DFT results

Within TPSS, monoclinic Pb2ScTaS6 (space group C2/m, monoclinic) (remark: doubtful) is found to have an electron band mass of 0.45 m0.
Within DFT-PBE, an isolated sheet of In6Se5S is found to have an electron band mass of 0.19 m0.
Within DFT-PBE, orthorhombic HfZrO4 (space group Pmmn, orthorhombic) (biaxial ε_∥ = +2.4%, (001) plane) is found to have an electron band mass of 0.90 m0.
tetragonal Li5AgO2S (space group P4/mmm, tetragonal) was studied in DFT-PBE, where its electron band mass equals 0.76 m0.
Within LDA (VWN), antifluorite K2O (space group Fm-3m) is found to have an electron band mass of 0.38 m0.
tetragonal Be5S4Te (space group I-4m2, tetragonal) was studied in DFT-PBE, where its electron band mass equals 0.41 m0.
Within DFT-PBE, Na5AuO2S (space group P4/mmm) (-2.4% biaxial strain in the (001) plane, other dimensions held) is found to have an electron band mass of 0.49 m0.
orthorhombic Pb2ZrTiO6 (space group Pmm2, orthorhombic) (shear strain of +1.12% between the [100] and [001] directions) was studied in DFT (LDA) (remark: doubtful), where its electron band mass equals 0.87 m0.